DFT results

Crystal & Symmetry & System & Method & Energy relative to the unstrained structure [meV atom⁻¹] & Average in-plane stress (tensile positive) [GPa] \\
\hline
rock salt strontia & Fm$\bar{3}$m, no. 225 & +1% biaxial strain in the (111) plane & PET-MAD-S 1.6+D3(BJ) (machine-learned potential) & 1.809 & 1.745 \\